Simulation summary

[DFT (r2SCAN)] ScAl7N8 (Cm), Se on N's site, an ordered alloy, on the 2a site with 4 Al neighbours at a mean 1.94 Å: Bader charge on Se for defect charge state q = +1 = -1.67 e